Computed values

| Formula | System | Method | Remark | (0/-1) charge transition level above the VBM of GaN [eV] |
|---|---|---|---|---|
| near-interface interstitial H atom in the pseudomorphic Al0.25Ga0.75N-on-GaN(0001) stack | in GaN, 5.3 Å from the Ga-face GaN(0001)/Al0.25Ga0.75N interface (no. 1), bonded to 1 N for q = +1 and 3 Ga for q = -1 | TASK | one site in one model; a metastable level in HSE06; the same calculation in HSE06 missed its lab check | 1.47 |